When a neutral N atom on Si's site in clean Si(001)-2×1, strained by +3.0% in its plane (2.51 nm² cell) is calculated with r2SCAN+rVV10 (remark: a bare dimer is flat rather than buckled in some state; on this stretched face a flat dimer may be lower), the mean nitrogen–host bond length in the ninth atomic layer is 1.86 Å.